Calculated properties

GaMgTe₃ (space group P2₁/m) by r²SCAN+rVV10 → centre of gravity of the occupied Te 5p states with respect to the Fermi energy -2.86 eV